Calculated properties

| compound | space group | system | functional | Cu–As nearest-neighbour bond length for charge -1 [Å] | Cu dopant offset from the lattice site at q = -1 [Å] | Cu–As nearest-neighbour bond length for charge -2 [Å] | Cu dopant offset from the lattice site at q = -2 [Å] |
|---|---|---|---|---|---|---|---|
| tetragonal ordered AlSb0.5As0.5 | P-4m2 | Cu atom occupying an Al lattice site, an ordered alloy | r2SCAN+rVV10 | 2.40 | 0.10 | 2.40 | 0.07 |